Computed values

Task: estimate the isotropic Eliashberg theory in r2SCAN result for KBaCu (P-3m1) (spin-orbit: if heavy).
Answer: r2SCAN-based isotropic Migdal–Eliashberg critical temperature corrected for spin-orbit interaction where applicable 0.0 K